Relaxed structures from a DFT study of Mn on In's site in InP (F-43m)

They can include metastable forms and reference structures, such as a clean host or a free molecule. Learned potentials proposed many of the starting structures, and made any amorphous part.

A periodic cell (In107MnP108, charge -1, net moment 5 μB), relaxed in HSE06:
216
Lattice="0 0 17.7201 0 17.7203 0 -17.7203 0 0" pbc="T T T"
In -11.827 0 0
In -5.893 0 0
In -14.793 2.928 0.028
In -8.86 2.951 0
In -11.817 5.904 0.001
In -5.903 5.903 -0.001
In 0 5.894 0
In -14.77 8.86 0
In -8.86 8.86 0
In -2.951 8.86 0
In -11.817 11.817 -0.002
In -5.904 11.817 0.001
In 0 11.827 0
In -8.86 14.77 0
In -2.927 14.793 0.028
Mn -17.719 17.718 0.002
P -16.283 1.439 1.438
P -1.439 16.283 1.438
P -10.34 1.476 1.476
P -4.419 1.476 1.476
P -13.292 4.429 1.473
P -7.382 4.428 1.477
P -1.475 4.419 1.476
P -16.245 7.381 1.476
P -10.337 7.384 1.476
P -4.428 7.382 1.477
P -13.292 10.339 1.477
P -7.383 10.337 1.476
P -1.476 10.34 1.476
P -16.245 13.302 1.475
P -10.339 13.292 1.477
P -4.429 13.292 1.473
P -13.302 16.245 1.475
P -7.381 16.245 1.476
In -14.793 0.029 2.927
In -17.693 2.928 2.927
In -5.897 2.946 2.946
In -2.946 5.897 2.946
In -14.775 11.824 2.945
In -11.824 14.775 2.945
In -0.029 14.794 2.927
In -2.928 17.693 2.927
In -8.86 0 2.951
In -11.82 2.953 2.953
In -14.768 5.901 2.953
In -8.86 5.905 2.952
In -11.816 8.861 2.952
In -5.905 8.86 2.952
In 0 8.86 2.951
In -8.861 11.816 2.952
In -2.953 11.82 2.953
In -5.901 14.768 2.953
P -13.292 1.473 4.428
P -7.382 1.477 4.428
P -1.476 1.476 4.419
P -16.247 4.429 4.428
P -10.337 4.43 4.43
P -4.428 4.429 4.429
P -13.291 7.384 4.43
P -7.383 7.383 4.43
P -1.477 7.382 4.428
P -16.243 10.339 4.428
P -10.338 10.338 4.43
P -4.43 10.337 4.43
P -13.292 13.292 4.428
P -7.384 13.291 4.43
P -1.473 13.292 4.428
P -16.245 16.245 4.418
P -10.339 16.244 4.428
P -4.429 16.247 4.428
In -11.817 0.002 5.903
In -5.904 -0.001 5.904
In 0 0 5.893
In -2.946 2.946 5.897
In -14.768 2.953 5.901
In -8.86 2.952 5.905
In -11.815 5.906 5.906
In -5.904 5.904 5.904
In 0.001 5.904 5.904
In -14.769 8.861 5.904
In -8.86 8.86 5.905
In -2.952 8.86 5.905
In -11.817 11.817 5.904
In -5.906 11.815 5.906
In -0.002 11.817 5.903
In -14.775 14.775 5.896
In -8.861 14.769 5.904
In -2.953 14.768 5.901
P -16.245 1.476 7.381
P -10.337 1.476 7.383
P -4.428 1.477 7.382
P -13.291 4.43 7.383
P -7.383 4.43 7.383
P -1.477 4.428 7.382
P -16.244 7.384 7.383
P -10.337 7.384 7.383
P -4.43 7.383 7.383
P -13.291 10.338 7.383
P -7.383 10.337 7.383
P -1.476 10.337 7.383
P -16.243 13.292 7.382
P -10.338 13.291 7.383
P -4.43 13.291 7.383
P -13.292 16.244 7.382
P -7.383 16.244 7.383
P -1.476 16.245 7.381
In -14.77 0 8.86
In -8.86 0 8.86
In -2.951 0 8.86
In -11.816 2.952 8.861
In -5.905 2.952 8.86
In 0 2.951 8.86
In -14.769 5.905 8.861
In -8.86 5.906 8.86
In -2.952 5.905 8.86
In -11.815 8.86 8.86
In -5.906 8.86 8.86
In 0 8.86 8.86
In -14.769 11.816 8.859
In -8.86 11.815 8.86
In -2.952 11.816 8.861
In -11.816 14.769 8.859
In -5.905 14.769 8.861
In 0 14.77 8.86
P -13.292 1.477 10.338
P -7.383 1.476 10.337
P -1.476 1.476 10.34
P -16.243 4.428 10.338
P -10.337 4.43 10.337
P -4.429 4.429 10.337
P -13.291 7.383 10.337
P -7.383 7.383 10.337
P -1.476 7.383 10.337
P -16.244 10.337 10.337
P -10.337 10.337 10.337
P -4.43 10.337 10.337
P -13.291 13.291 10.337
P -7.383 13.291 10.337
P -1.477 13.292 10.338
P -16.244 16.245 10.339
P -10.337 16.244 10.337
P -4.428 16.243 10.338
In -11.817 -0.001 11.817
In -5.903 0.002 11.817
In 0 0 11.827
In -14.775 2.946 11.823
In -8.86 2.952 11.816
In -2.952 2.952 11.82
In -11.816 5.904 11.816
In -5.905 5.906 11.815
In -0.001 5.903 11.817
In -14.768 8.86 11.815
In -8.86 8.86 11.815
In -2.952 8.861 11.816
In -11.815 11.815 11.814
In -5.904 11.816 11.816
In 0.001 11.817 11.817
In -14.768 14.768 11.819
In -8.86 14.769 11.815
In -2.946 14.775 11.823
P -16.245 1.476 13.301
P -10.338 1.477 13.292
P -4.427 1.472 13.293
P -13.292 4.429 13.292
P -7.383 4.429 13.291
P -1.472 4.427 13.293
P -16.243 7.382 13.292
P -10.337 7.383 13.291
P -4.429 7.383 13.291
P -13.291 10.337 13.291
P -7.383 10.337 13.291
P -1.477 10.338 13.292
P -16.247 13.292 13.292
P -10.337 13.291 13.291
P -4.429 13.292 13.292
P -13.292 16.247 13.292
P -7.382 16.243 13.292
P -1.475 16.245 13.301
In -8.86 0 14.77
In -2.926 0.028 14.794
In -11.823 2.946 14.774
In -0.028 2.926 14.794
In -5.9 2.952 14.768
In -14.775 5.897 14.774
In -8.86 5.905 14.768
In -2.952 5.9 14.768
In -11.816 8.86 14.768
In -5.905 8.861 14.768
In 0 8.86 14.77
In -14.768 11.82 14.767
In -8.86 11.816 14.768
In -2.946 11.823 14.774
In -17.693 14.793 14.793
In -11.82 14.768 14.767
In -5.897 14.775 14.774
In -14.793 17.693 14.793
P -13.301 1.476 16.245
P -7.381 1.476 16.245
P -16.245 4.419 16.245
P -10.338 4.428 16.243
P -4.427 4.427 16.248
P -13.292 7.382 16.243
P -7.383 7.383 16.244
P -1.476 7.381 16.245
P -16.245 10.34 16.244
P -10.337 10.337 16.244
P -4.428 10.338 16.243
P -13.292 13.292 16.247
P -7.382 13.292 16.243
P -1.476 13.301 16.244
P -10.34 16.245 16.244
P -4.419 16.245 16.245
P -1.436 1.436 16.284
P -16.283 16.283 16.281
In -2.926 2.926 17.692
In -14.793 14.793 17.691

A periodic cell (In107MnP108, net moment 4 μB), relaxed in HSE06:
216
Lattice="0 0 17.7201 0 17.7203 0 -17.7203 0 0" pbc="T T T"
In -5.896 0.003 -0.001
In -14.81 2.919 0.014
In -8.86 2.949 0.001
In -11.825 5.896 0
In -5.903 5.903 -0.001
In -0.004 5.902 0.003
In -14.769 8.861 0.001
In -2.952 8.859 -0.001
In -17.718 11.819 0
In -11.817 11.817 0
In -8.861 14.77 0
In -11.825 17.715 0.005
P -1.414 16.288 1.445
P -16.312 1.42 1.46
P -10.341 1.474 1.476
P -4.419 1.482 1.471
P -13.309 4.413 1.475
P -7.383 4.428 1.476
P -1.478 4.424 1.478
P -16.245 7.382 1.477
P -10.341 7.379 1.475
P -4.43 7.383 1.476
P -13.29 10.336 1.477
P -7.378 10.344 1.474
P -1.475 10.337 1.475
P -16.239 13.291 1.476
P -10.338 13.293 1.476
P -4.409 13.31 1.469
P -13.304 16.242 1.477
P -7.381 16.247 1.473
In -14.789 0.017 2.938
In -2.92 0.009 2.928
In -17.703 2.946 2.942
In -5.899 2.952 2.948
In -2.95 5.903 2.95
In -5.904 8.862 2.949
In -8.858 11.819 2.949
In -2.947 11.82 2.948
In -17.717 14.784 2.938
In -11.822 14.772 2.948
In -5.897 14.776 2.945
In -8.861 0.001 2.951
In -11.82 2.949 2.952
In -14.769 5.904 2.954
In -8.86 5.904 2.95
In -11.813 8.86 2.951
In 0.001 8.86 2.954
In -14.767 11.816 2.952
P -13.295 1.473 4.429
P -7.381 1.478 4.426
P -1.473 1.484 4.434
P -16.245 4.432 4.434
P -10.339 4.428 4.427
P -4.43 4.431 4.43
P -13.289 7.383 4.429
P -7.384 7.385 4.427
P -1.478 7.384 4.43
P -16.242 10.337 4.43
P -10.334 10.339 4.427
P -4.428 10.342 4.426
P -13.289 13.29 4.43
P -7.377 13.296 4.424
P -1.471 13.297 4.424
P -16.239 16.243 4.434
P -10.338 16.244 4.427
P -4.413 16.252 4.416
In -11.817 -0.001 5.903
In -5.898 0.006 5.898
In 0.001 0 5.904
In -14.767 2.953 5.904
In -8.861 2.952 5.904
In -2.952 2.956 5.907
In -11.814 5.905 5.906
In -5.907 5.908 5.905
In -0.001 5.908 5.908
In -14.766 8.859 5.906
In -8.859 8.861 5.904
In -2.952 8.863 5.904
In -17.717 11.817 5.903
In -11.812 11.815 5.904
In -5.905 11.817 5.903
In -14.766 14.767 5.907
In -8.858 14.771 5.901
In -2.948 14.772 5.901
P -16.243 1.477 7.384
P -10.338 1.475 7.382
P -4.43 1.478 7.385
P -13.29 4.429 7.385
P -7.386 4.43 7.382
P -1.478 4.432 7.386
P -16.243 7.383 7.385
P -10.336 7.383 7.383
P -4.431 7.386 7.382
P -13.288 10.336 7.382
P -7.382 10.339 7.381
P -1.476 10.34 7.381
P -16.242 13.29 7.385
P -10.333 13.292 7.381
P -4.428 13.294 7.379
P -13.289 16.243 7.385
P -7.379 16.246 7.378
P -1.476 16.245 7.385
In -14.768 -0.001 8.86
In -8.86 0.002 8.859
In -2.953 0.001 8.861
In -11.815 2.952 8.861
In -5.909 2.954 8.861
In -0.001 2.953 8.861
In -14.768 5.905 8.861
In -8.862 5.906 8.86
In -2.955 5.909 8.861
In -11.814 8.86 8.86
In -5.907 8.861 8.859
In 0 8.861 8.859
In -14.766 11.812 8.86
In -8.859 11.816 8.859
In -2.952 11.816 8.858
In -11.811 14.768 8.86
In -5.905 14.771 8.858
In 0.001 14.766 8.86
P -13.294 1.475 10.341
P -7.386 1.476 10.339
P -1.478 1.477 10.338
P -16.245 4.428 10.34
P -10.339 4.428 10.339
P -4.433 4.432 10.336
P -13.29 7.382 10.338
P -7.385 7.384 10.337
P -1.477 7.384 10.338
P -16.243 10.335 10.337
P -10.336 10.337 10.337
P -4.43 10.339 10.336
P -13.287 13.289 10.336
P -7.383 13.292 10.336
P -1.477 13.29 10.337
P -16.244 16.243 10.337
P -10.338 16.245 10.34
P -4.43 16.244 10.338
In -11.822 -0.001 11.821
In -5.904 0.002 11.817
In -14.775 2.947 11.82
In -8.864 2.951 11.818
In -2.956 2.955 11.815
In -11.817 5.904 11.816
In -5.909 5.906 11.815
In -0.003 5.904 11.817
In -14.768 8.858 11.816
In -8.861 8.86 11.814
In -2.954 8.86 11.814
In -11.813 11.814 11.815
In -5.906 11.816 11.813
In 0 11.813 11.812
In -14.767 14.765 11.814
In -8.859 14.769 11.816
In -2.949 14.771 11.816
In -0.003 17.718 11.816
P -16.253 1.472 13.301
P -10.343 1.474 13.297
P -4.427 1.475 13.291
P -13.296 4.425 13.295
P -7.386 4.428 13.293
P -1.478 4.427 13.293
P -16.245 7.38 13.293
P -10.339 7.381 13.293
P -4.432 7.384 13.29
P -13.29 10.335 13.291
P -7.384 10.338 13.291
P -1.477 10.336 13.29
P -16.243 13.286 13.286
P -10.337 13.292 13.292
P -4.429 13.292 13.29
P -13.303 16.244 13.301
P -7.382 16.245 13.293
P -1.476 16.243 13.295
In -8.86 -0.001 14.772
In -2.924 0.029 14.78
In -11.828 2.944 14.775
In -0.029 2.931 14.785
In -5.901 2.953 14.767
In -14.776 5.898 14.773
In -8.864 5.903 14.769
In -2.956 5.904 14.766
In -11.815 8.858 14.769
In -5.908 8.86 14.767
In -0.001 8.86 14.769
In -14.766 11.816 14.767
In -8.86 11.816 14.768
In -2.949 11.817 14.766
In -17.696 14.782 14.772
In -11.819 14.767 14.77
In -5.898 14.774 14.769
In -14.806 17.698 14.792
P -7.381 1.476 16.244
P -16.256 4.417 16.247
P -10.344 4.423 16.246
P -4.427 4.428 16.246
P -13.295 7.379 16.245
P -7.385 7.381 16.245
P -1.477 7.382 16.243
P -16.243 10.337 16.243
P -10.338 10.338 16.245
P -4.428 10.338 16.243
P -13.294 13.291 16.247
P -7.38 13.296 16.243
P -1.468 13.293 16.237
P -10.341 16.244 16.245
P -4.417 16.253 16.239
P -1.433 1.426 16.296
P -13.312 1.465 16.252
P -16.307 16.268 16.296
Mn -17.712 0.005 17.712
In -2.925 2.937 17.692
In -8.86 8.861 17.718
In -5.895 11.825 17.715
In -14.79 14.785 17.698
In -2.913 14.801 17.71
